DFT results

intermediate in the aqueous cleavage of the Ga-P bond of Ga(OH)2(H2O)-PH2 (a cluster model of GaP) by water, 6 further explicit waters, in pure water, hydrolysis; at this point: with the bond whole and no new group other than water on the metal by B3LYP-D4/C-PCM -> distance between the central Ga and the leaving P 2.426 Å